When RuZn7 (Fm-3m) is calculated with DFT (r2SCAN), the average atomic basin volume of ruthenium from Bader analysis is 17.8 Å^3 and the average atomic basin volume of zinc from Bader analysis is 13.2 Å^3. When Rb2TmBiS4 (P2/m) is calculated with r2SCAN+rVV10, the average atomic basin volume of rubidium from Bader analysis is 27.2 Å^3, the average atomic basin volume of thulium from Bader analysis is 14.8 Å^3, the average atomic basin volume of bismuth from Bader analysis is 21.9 Å^3 and the average atomic basin volume of sulfur from Bader analysis is 31.7 Å^3. We ran r2SCAN+rVV10 on Ni2ZrTe3 (P21/m) and found that its average atomic basin volume of nickel from Bader analysis is 13.8 Å^3, its average atomic basin volume of zirconium from Bader analysis is 14.3 Å^3 and its average atomic basin volume of tellurium from Bader analysis is 34.0 Å^3. When Mg2VCo5B2 (P4/mbm) is calculated with DFT (r2SCAN), the average atomic basin volume of magnesium from Bader analysis is 4.9 Å^3, the average atomic basin volume of vanadium from Bader analysis is 9.9 Å^3, the average atomic basin volume of cobalt from Bader analysis is 13.7 Å^3 and the average atomic basin volume of boron from Bader analysis is 8.5 Å^3. We ran r2SCAN+rVV10 on Ba2PF (P3m1) and found that its average atomic basin volume of barium from Bader analysis is 32.8 Å^3, its average atomic basin volume of phosphorus from Bader analysis is 43.1 Å^3 and its average atomic basin volume of fluorine from Bader analysis is 20.7 Å^3. When Ag5CuCl8 (I-4) is calculated with r2SCAN+U+rVV10, the average atomic basin volume of silver from Bader analysis is 18.8 Å^3, the average atomic basin volume of copper from Bader analysis is 12.5 Å^3 and the average atomic basin volume of chlorine from Bader analysis is 25.3 Å^3. When B33 HfNi is calculated with DFT (r2SCAN), the average atomic basin volume of hafnium from Bader analysis is 14.3 Å^3 and the average atomic basin volume of nickel from Bader analysis is 17.7 Å^3. We ran r2SCAN+rVV10 on SrCaCuTe3 (Cmcm) and found that its average atomic basin volume of strontium from Bader analysis is 20.4 Å^3, its average atomic basin volume of calcium from Bader analysis is 14.1 Å^3, its average atomic basin volume of copper from Bader analysis is 16.3 Å^3 and its average atomic basin volume of tellurium from Bader analysis is 42.6 Å^3.